cubic WO3, -4.5% [001] uniaxial strain, lateral dimensions fixed | GGA-PBEsol | lowest optical phonon frequency at Γ (imaginary shown as negative): -334.8 cm⁻¹